First-principles data

Task: estimate the r2SCAN+rVV10 with HSE06 band edges result for a S-on-Sn antisite defect (S(Sn)) in Pt2SnS6 (No. 12) (remark: further charges may be stable).
Answer: double donor level (+/2+) above E_v 0.00 eV, double donor level (+/2+) below E_c 1.93 eV, donor level (0/+) above E_v 0.42 eV and donor level (0/+) below E_c 1.51 eV

Q: What does r2SCAN meta-GGA give for N on O's site next to interstitial H in MgO (Fm-3m)?
A: The binding energy of the complex (> 0 is attractive) for (N(O)–H(i))^{+} formed from N(O)^{0} + H(i)^{+} is 1.04 eV, the binding energy of the complex (> 0 is attractive) for (N(O)–H(i))^{0} formed from N(O)^{-} + H(i)^{+} is 2.63 eV and the binding energy of the complex (> 0 is attractive) for (N(O)–H(i))^{2-} formed from N(O)^{-} + H(i)^{-} is -0.34 eV.

Q: What does r2SCAN meta-GGA give for YAl7N8 (No. 8)?
A: The closest Al–N contact distance is 1.85 Å and the closest Y–N contact distance is 2.13 Å.

Q: What does r2SCAN+rVV10 give for the K2PdAs2(010) surface (No. 63) (K termination above 2 As, from the bulk band edges)?
A: The electron affinity (EA) is 1.11 eV.

Q: What does HSE06 hybrid DFT give for Si on Ga's site in MgScGaO4 (Imma)?
A: The donor level (0/+) above E_v is 4.73 eV and the donor level (0/+) below E_c is 0.04 eV.

Q: What does r2SCAN with HSE06 band edges give for a missing Cu atom (v(Cu)) in CuNbO3 (No. 12) (Wyckoff position 4g (0, 0.15, 0)) (remark: further charges may be stable)?
A: The emission linewidth at 300 K for electron capture by the 0 charge state is 0.38 eV.

Q: What does r2SCAN meta-GGA give for the (10-11) surface of Rh2AuSn4 (R-3m) (ending in Sn over Sn and Rh)?
A: The average surface stress (f_xx + f_yy)/2 (positive in tension) is 0.0 N/m.

Task: estimate the r2SCAN+rVV10 result for AuSbS2 (No. 2).
Answer: layer thickness d (between outermost atomic centres) 2.06 Å, bulk interlayer spacing 4.29 Å and shortest interlayer contact 3.21 Å